First-principles data

| crystal | symmetry | case | method | remark | result |
|---|---|---|---|---|---|
| a 2-atom W cluster on Si(111), with one CH3 on each top Si atom | - | unreacted with the surface | r2SCAN+rVV10 | this method missed its lab check | energy of the heaped or upright form less the flat-lying form -0.05 eV |
| dissociation of Fe(CO)4(PH3)⁺ into Fe(CO)3(PH3) and CO⁺ in the gas phase | - | - | ωB97M-V//ωB97X-D3(BJ) | not checked against measurements; the double hybrid and the other functionals disagree; a ground state's spin is unsure | energy change on dissociation at 0 K 8.69 eV |
| reaction Ru(tmm)* → Ru(CH2C(CH)CH2)* + H* on Ru(10-15) | - | tmm: trimethylenemethane | rev-vdW-DF2 | this method puts whole depositions too far uphill | ΔE of reaction with adsorbates at infinite separation -0.18 eV |
| beta-Si3N4 | P6_3/m | (P_Si + H_i) complex, charge -1, spin 1/2, about C1 symmetry, nucleus: N with 3 Si at 1.72 to 1.74 Å, 3.0 Å from the atom with the most spin | r2SCAN on HSE06 geometries | this charge is never the stable one | quadrupolar coupling constant C_Q for nitrogen-14 -2.41 MHz; site spin magnetisation (Voronoi-cell integration) 0.046 electrons |
| epsilon-ZrH2 | - | - | rev-vdW-DF2 | not checked against measurements | ΔH_f(298 K) from Zr(s) and H2(g, 1 bar), harmonic approximation -0.575 eV per atom |
| cubic Y2O3 | - | C_O defect, Δμ_i = 0 for all elements, relative to the elemental phases | HSE06 | not checked against measurements | E_form (E_F at midgap) 8.70 eV; lowest-formation-energy charge state at midgap 2 e; formation energy at the VBM for charge state +4 -2.22 eV; formation energy at the VBM for charge state +2 3.04 eV; formation energy at the VBM for charge state 0 9.27 eV; formation energy at the VBM for charge state -1 12.71 eV |
| amorphous InGaZnO4 | - | Ga atom (neighbours O at 1.91, 1.93, 1.96 and 2.17 Å; H at 1.67 Å; nearest metal Ga at 3.10 Å; 1.67 Å from the defect) at an O vacancy holding one H (charge +1; as H on metal; the missing O was bonded to 1 In, 1 Ga and 1 Zn; nearest metals Ga at 2.0 Å, In at 2.3 Å, Zn at 2.5 Å, Ga at 2.8 Å and Ga at 3.2 Å) | r²SCAN | such values missed their lab check; a learned potential made the glass | ⁷¹Ga quadrupole coupling C_Q (eQV_zz/h) -21.3 MHz; quadrupole asymmetry parameter η 0.23 |
| 2×1 reconstruction of the clean Ge(001) surface | - | reaction As4(g) → As4* (adsorption of a growth species), 2.56 nm² slab cell | RPBE//r2SCAN+rVV10 | not checked against measurements | reaction energy for adsorption (negative if exothermic) -0.21 eV |
| the reaction cyclo[CH2CH2CH2CH2CH]* → cyclo[CH2CH2CH2CHCH]* + H* on W(110) | - | - | harmonic transition-state theory on RPBE//rev-vdW-DF2 | - | log10 of the forward rate constant in s⁻¹ at 200 °C 11.4; log10 of the forward rate constant in s⁻¹ at 300 °C 11.7; log10 of the forward rate constant in s⁻¹ at 400 °C 12.0; log10 k_b (s⁻¹ per site, unit coverages) at 300 °C 4.8 |
| C5H7O2* (acac) → CH3CCHC(CH3)O* + O* on mixed Al/Rh-terminated RhAl(110) | - | acac: acetylacetonate | rev-vdW-DF2 | not checked against measurements | ΔE of reaction with adsorbates at infinite separation -0.10 eV |
| adsorbed C2H2 on the Si-terminated (011) surface of MnP-type RhSi (axis convention b < a < c) | - | - | rev-vdW-DF2 | - | ΔE_ZPE upon adsorption 0.11 eV; net charge of the adsorbed species by Bader analysis -1.37 e; adsorption-induced work function change at a coverage of one adsorbate per 1.58 nm² -0.06 eV; top harmonic vibrational frequency of the adsorbed species 3020 cm^-1 |
| adsorbate-free TiN(100) | - | recoil ejection of N from the surface, nitrogen at the very top of the slab, attached through 5 N–Ti bonds, recoiling perpendicularly outward, 0 K, 0.71 nm² cell | r²SCAN | - | mean length of its N-Ti bonds to the surface (before the kick) 2.13 Å; QTAIM charge of the kicked N atom prior to the kick -1.74 e; avg. Bader charge (bonded Ti neighbors, pre-kick) 1.76 e |
| hydroxylated monoclinic HfO2(-111), with 2.3 terminal OH and 2.3 bridging OH per nm² | - | surface O atom (bonded to Hf, and to Hf of the adsorbate; accepting an H bond from O; 0.2 Å above the adsorbate-free surface's top heavy atom) beside the adsorbed product of the step (O)2Hf(NMe2)2* + H2O → (O)2Hf(NMe2)(OH)* + HNMe2 (earlier: Hf(NMe2)4 binds at O-H and loses NMe2 as HNMe2, then the grafted group loses NMe2 as HNMe2 to another O-H), coverage 0.76 per nm² | r2SCAN+rVV10 | the product may have lower forms | oxygen–hafnium bond length 2.04 angstrom; substrate–adsorbate bond distance d(O–Hf) 1.92 angstrom; H-to-acceptor distance in the hydrogen bond received from oxygen 2.00 angstrom |
| fully strained Al0.25Ga0.75As on (001) GaAs | - | mean line of the regular As atoms inside the Al0.25Ga0.75As in a stack | HSE06 ΔSCF | one small model of the interface; the alloy is an ordered stand-in; includes this model's interface dipole | As 3d binding energy shift relative to the average inside the GaAs layer -0.03 eV |
| dried amorphous SiO2 surface with strained, exposed Si and a free OH density of 1.4 nm⁻² | - | surface Si atom (bonded to 4 O, and to C of the adsorbate; 1.4 Å below the adsorbate-free surface's top heavy atom) beside intact adsorbed (2,4-dimethylpentadienyl)(ethylcyclopentadienyl)ruthenium, surface coverage 0.69 nm⁻² | PBEsol ΔSCF on r2SCAN+rVV10 geometries | its lab check passed, but had no case like this; one small patch, and a learned potential made the glass; the surface is metastable, as it has a lower form | Si 2p3/2 XPS binding energy referred to the vacuum level of the surface before adsorption and calibrated to a single measured peak 108.17 eV; ΔBE(Si 2p3/2) vs. the substrate peak -0.40 eV |
| Mo(110) surface with a 1/2 ML (2×1) oxygen overlayer in threefold sites | - | C atom (bonded to 3 H and Hf) of intact adsorbed HfCp2Me2, surface coverage 0.89 nm⁻² | r2SCAN on r2SCAN+rVV10 geometries | at best metastable, as a reacted form is lower | ground-state q_Bader(C) -0.52 e |